We ran LDA on ZrCu2Ga [Fm-3m] and found that its D(E) averaged from about 0.2 eV below to about 0.2 eV above EF is 0.300 states/eV per atom and its average vF is 7.402 10⁵ m/s.